First-principles data

Crystal	System	Functional	Remark	Fermi level, counted upwards from the conduction band minimum, at which the ion takes two electrons and parts into a neutral O vacancy and a distant ion (charge +1) [eV]
low-density amorphous InGaZnO4 (5.24 g/cm³) with one O atom replaced by F	mean over sites	HSE06 (relaxed in HSE06)	a learned potential made the glass; not checked against measurements	0.38